First-principles data

compound & case & method & remark & result \\
\hline
aqueous-phase hydrolysis of the Si-N linkage by H$_{3}$O⁺ in the Si(CH$_{3}$)(OH)$_{2}$-NHSiH$_{3}$ cluster representing SiCN & with 3 extra explicit water molecules and 1 M etchant, via an associative route & ωB97M-V/SMD//B3LYP-D4 & this method missed its lab check & Gibbs free energy of the reactant complex relative to the separated reactants at 25 °C 21.0 kJ mol⁻¹; activation free energy from the separated reactants to the first transition state (Si–O bond formation) at 25 °C 39.7 kJ mol⁻¹; G(adduct intermediate) − G(separated reactants) at 25 °C 24.5 kJ mol⁻¹; ΔG‡ of the second TS (Si–N scission with H transfer, 25 °C) measured from the separated reactants 40.7 kJ mol⁻¹; ΔG of the product complex vs. separated reactants (25 °C) -31.3 kJ mol⁻¹ \\
cleavage of the Al–O bond of the aluminum silicate cluster model Al(OH)$_{2}$(H$_{2}$O)-OSi(OH)$_{3}$ by H$_{2}$PO$_{4}$⁻ in water & 3 additional explicit waters, etchant concentration 1 mol/L, via initial coordination of the entering group to the metal & ωB97M-V/SMD//B3LYP-D4 & this method missed its lab check; includes the metal's uptake of water; the metal may hold too few waters; forms with a further bridge, which can be much lower, were left out & Gibbs free energy of the reactant complex relative to the separated reactants at 25 °C -25.4 kJ mol⁻¹; G$_{rel}$ of the Al–O bond-forming, H-transfer transition state TS1 (25 °C, zero at separated reactants) -3.4 kJ mol⁻¹; ΔG for forming the first intermediate, with the bond unbroken and a new non-water ligand on the metal, from the separate reactants at 25 °C -56.2 kJ mol⁻¹; ΔG(separated reactants → Int2) at 25 °C, with the bond still intact and a new ligand other than water on the metal -20.2 kJ mol⁻¹; Gibbs energy ΔG of the Al–O bond-breaking transition state TS3 at 25 °C referenced to infinitely separated reactants -13.0 kJ mol⁻¹; ΔG of the product complex vs. separated reactants (25 °C) -37.1 kJ mol⁻¹ \\
aqueous cleavage of the Hf-O bond of Hf(OH)3-OAl(OH)2(H2O) (a cluster model of doped or mixed HfO2) by H2O2 (keeping its O-O bond) & 3 additional explicit waters, etchant concentration 1 mol/L, via initial coordination of the entering group to the metal & ωB97M-V/SMD//B3LYP-D4 & this method missed its lab check; includes the metal's uptake of water; the metal may hold too few waters; forms with a further bridge, which can be much lower, were left out & Gibbs free energy of the reactant complex relative to the separated reactants at 25 °C -81.3 kJ mol⁻¹; activation free energy from the separated reactants to the first transition state (Hf–O bond formation) at 25 °C -31.8 kJ mol⁻¹; ΔG for forming the first intermediate, with the bond unbroken and a new non-water ligand on the metal, from the separate reactants at 25 °C -66.5 kJ mol⁻¹; Gibbs free energy of the second transition state (H transfer) relative to the separated reactants at 25 °C -56.1 kJ mol⁻¹; ΔG(separated reactants → Int2) at 25 °C, with the bond still intact and a new ligand other than water on the metal -89.0 kJ mol⁻¹; Gibbs energy ΔG at 25 °C of the third TS referenced to the separated reactants (Hf–O bond formation accompanied by 3 hydrogen transfers) -56.2 kJ mol⁻¹ \\
Si-H cleavage reaction between the OH⁻ anion and SiGe in aqueous media (cluster model: SiH$_{2}$(GeH$_{3}$)-H) & with 3 extra explicit water molecules and 1 M etchant, via an associative route & ωB97M-V/SMD//B3LYP-D4 & this method missed its lab check & Gibbs free energy of the reactant complex relative to the separated reactants at 25 °C 29.3 kJ mol⁻¹; activation free energy from the separated reactants to the first transition state (Si–O bond formation) at 25 °C 52.7 kJ mol⁻¹; Gibbs free energy at 25 °C of adduct intermediate Int1 referenced to the infinitely separated reactants 22.0 kJ mol⁻¹; relative free energy of TS2 at 25 °C (Si-H cleavage, separated reactants taken as zero) 67.8 kJ mol⁻¹; ΔG(separated reactants → Int2) at 25 °C, with the bond cleaved and a new substituent on the central atom 54.0 kJ mol⁻¹; ΔG of the product complex vs. separated reactants (25 °C) -61.3 kJ mol⁻¹ \\
cleavage by HF in water of the Si–N bond of a corner Si(OH)-NH unit in the silicon nitride cage cluster Si$_{4}$(NH)$_{6}$ with its remaining corners capped by H & with 3 extra explicit water molecules and 1 M etchant, via an associative route & LC-ωPBE-D3(BJ)/SMD//B3LYP-D4 & this method missed its lab check & Gibbs free energy of the reactant complex relative to the separated reactants at 25 °C -8.3 kJ mol⁻¹; activation free energy from the separated reactants to the first transition state (Si–F bond formation) at 25 °C 8.9 kJ mol⁻¹; G(adduct intermediate) − G(separated reactants) at 25 °C -53.4 kJ mol⁻¹; relative free energy of TS2 at 25 °C (Si-N cleavage, separated reactants taken as zero) -43.8 kJ mol⁻¹; ΔG of the product complex vs. separated reactants (25 °C) -106.2 kJ mol⁻¹ \\
oxidation of the Si–Ge bond in Si(GeH$_{3}$)(OH)$_{2}$-GeH$_{3}$ (a cluster model of SiGe) by aqueous H$_{2}$O$_{2}$ in the presence of F⁻ & 3 more explicit waters, c(etchant) = 1 mol/L, etchant preassembled, oxidation in multiple steps & ωB97M-V/SMD//B3LYP-D4 & this method missed its lab check & Gibbs free energy of the reactant complex relative to the separated reactants at 25 °C 7.1 kJ mol⁻¹; activation free energy from the separated reactants to the first transition state (Si–F bond formation) at 25 °C 28.5 kJ mol⁻¹; Gibbs free energy at 25 °C of adduct intermediate Int1 referenced to the infinitely separated reactants 17.1 kJ mol⁻¹; ΔG(separated reactants → Int2) at 25 °C, with the bond cleaved and a new substituent on the central atom -1.7 kJ mol⁻¹; Gibbs energy of the third transition state relative to the separated reactants (Ge-O forms, O-O breaks and 2 H transfers, 25 °C) 49.2 kJ/mol; ΔG of the product complex vs. separated reactants (25 °C) -456.4 kJ mol⁻¹ \\
Ge(OSiH$_{3}$)$_{2}$(SiH$_{3}$)-SiH$_{3}$ + OH⁻(aq) (Ge–Si cleavage, cluster model of SiGe under native oxide) & with 3 extra explicit water molecules and 1 M etchant, via an associative route & LC-ωPBE-D3(BJ)/SMD//B3LYP-D4 & this method missed its lab check & Gibbs free energy of the reactant complex relative to the separated reactants at 25 °C 32.2 kJ mol⁻¹; G$_{rel}$ of the Ge–O bond-forming, H-transfer transition state TS1 (25 °C, zero at separated reactants) 35.3 kJ mol⁻¹; Gibbs free energy at 25 °C of adduct intermediate Int1 referenced to the infinitely separated reactants 4.0 kJ mol⁻¹; ΔG(separated reactants → Int2) at 25 °C, with the bond cleaved and a new substituent on the central atom 84.2 kJ mol⁻¹; free energy of the H-transfer transition state TS3 relative to the isolated reactants at 25 °C 81.5 kJ mol⁻¹; ΔG of the product complex vs. separated reactants (25 °C) -17.6 kJ mol⁻¹ \\
the aqueous oxidation of the Si-H bond of SiH(SiH3)2-H (a cluster model of silicon) by H2O2 with NH3 & 3 further explicit waters, etchant at 1 mol/L, its parts already together, multistep oxidation & DLPNO-CCSD(T)/CBS//B3LYP-D4 plus ωB97M-V/SMD solvation & this method missed its lab check & Gibbs free energy of the reactant complex relative to the separated reactants at 25 °C 29.3 kJ mol⁻¹; activation free energy from the separated reactants to the first transition state (Si–O bond formation) at 25 °C 69.4 kJ mol⁻¹; G(adduct intermediate) − G(separated reactants) at 25 °C 63.3 kJ mol⁻¹; TS2 free energy at 25 °C referenced to infinitely separated reactants (H-O bond making, Si-H and O-O bond breaking) 104.7 kJ mol⁻¹; ΔG of the product complex vs. separated reactants (25 °C) -387.9 kJ mol⁻¹ \\